Simulation summary

DFT-r2SCAN predicts that YUB$_{8}$ (yttrium uranium boride) (Cmmm) has a shear modulus of 169 GPa and a Young's modulus of 390 GPa.
DFT-r2SCAN predicts that LiY$_{2}$Ti$_{2}$O$_{5}$S$_{2}$ (Immm) (remark: the magnetic order is undecided) has a largest atomic moment of 0.27 μB, a magnetisation of 0.05 T, a size of the spin polarisation at Fermi level of 36 % and a lead of parallel spins over the best other order of 0.0 meV per magnetic atom.
anisotropic Eliashberg theory in r²SCAN gives Sc3SiS2 (Immm) a superconducting temperature by anisotropic Eliashberg theory in r2SCAN, with any correction for spin-orbit coupling of 0.0 K.
DFT-r2SCAN predicts that the intermetallic Hf$_{3}$OsCu$_{2}$(10$\bar{1}$2) surface (P$\bar{3}$m1) has a surface energy of 2.00 J/m².
r²SCAN+U gives Mg3Nb2O8 (C2/c) a bulk modulus of 145 GPa.
r²SCAN, without spin-orbit coupling, over all directions predicts that MgHfN2 (I41/amd) has a mean electron effective mass of 0.28 electron masses.
a calculation of effective masses (r²SCAN on HSE06's structure, without spin-orbit coupling) predicts that TaSbO$_{4}$ (Pnna) has a distance from the electrons' edge to the other spin's of 0.00 eV, an electrons' distance to the next band at their edge of 0.01 eV, a holes' least distance to the next band, among the states near their edge of 0.00 eV, a hole mass in the lightest direction of 2.89 mₑ, a hole mass in the heaviest direction of 3.26 mₑ and a distance from the holes' edge to the other spin's of 0.00 eV.
r²SCAN with independent particles and HSE06's gap, at 589 nm gives scheelite SrWO$_{4}$ (gap: HSE06, wavelength: 589, thickness: 500) a refractive index at 589 nm, if that lies below the direct gap of 1.94 and a birefringence at 589 nm, if that lies below the direct gap of 0.032.
DFT-r2SCAN gives Y$_{3}$Ge$_{7}$ (yttrium germanide) (Cmmm) a shear modulus of 42 GPa and a Young's modulus of 106 GPa.
DFT-r2SCAN predicts that In$_{3}$AsP$_{2}$ (Imm2) has a density of 5.00 g/cm³, an energy above competing phases of 3 meV/atom and a cohesive energy of 3.18 eV/atom.
AMSET without the carriers' screening of phonons (r²SCAN's bands fitted to HSE06's, with spin-orbit coupling) predicts that ZnBe$_{3}$Te$_{4}$ (zinc beryllium telluride) (P$\bar{4}$3m) has a mobility of electrons at 600 K by AMSET of 53 cm²/(V s), a peak power factor with electrons at 600 K by AMSET of 37.3 μW/(cm K²), a Seebeck coefficient with 10¹⁹ electrons per cm³ at 600 K by AMSET of -432 μV/K, a peak figure of merit with electrons at 600 K for an assumed lattice of 1.10, a mobility of electrons at 600 K by AMSET along the second-best axis of 53 cm²/(V s) and a rate at which polar phonons scatter electrons in the pure crystal at 600 K of 59.8 per ps.
optB86b-vdW predicts that NaAg$_{2}$Te$_{2}$ (sodium silver telluride) (P$\bar{3}$m1) has a formation energy of -0.28 eV per atom.